First-principles data

| crystal | space group | system | functional | remark | result |
|---|---|---|---|---|---|
| TlPbTeCl | R3m | - | rSCAN | - | hole mass (harmonic mean over directions) 0.391 m_e |
| CaAuZn2Si | I4mm | - | DFT-PBEsol | without LO-TO splitting | top optical phonon 342 cm⁻¹ |
| Ga4AsP2Sb | I-4, #82 | - | SCAN | doubtful: it includes the strain energy of another functional's geometry | energy of mixing from Ga4P3Sb and Ga4As3Sb in the I-42m structure -2.391 meV/atom |
| Mg2Zn3O5 | I-4m2, #119 | - | PET-OMAD-S+D3(BJ) (machine-learned potential) | - | bulk modulus 138 GPa |
| Al5P3Sb2 | R3m, #160 | fixed Ga5P3Sb2 cell | DFT-PBEsol | doubtful: the gap is so narrow that the bands may be crossed or inverted | computed smallest direct gap 0.460 eV |
| TiMo5 | Cmmm, #65 | - | r2SCAN+rVV10 | - | volume 15 Å³ per atom |
| In3As2 | R-3m, #166 | - | HSE12s | - | computed band gap 0.0 eV |
| BeCdSi2As4 | I-4, #82 | - | DFT-r2SCAN | - | density 4.635 g/cm³; mean distance to the nearest neighbour 2.358 Å; lattice constant a 5.595 Å; lattice constant c 10.93 Å; mean distance from the Be site to its 4 nearest neighbours 2.308 Å |